Simulation summary

Formula; System; Functional; Remark; Enthalpy of mixing from the two-dimensional end members AlGa5Se6 and AlIn5Se6 of the same structure type [meV/atom]
AlIn3Ga2Se6; sheet; PBE+D3; doubtful: it includes the strain energy of another functional's geometry; 4.383
AlIn4GaSe6; nanosheet; PET-OMat-S+D3(BJ) (machine-learned potential); doubtful: the cell and its end members may not have kept one structure; -1.565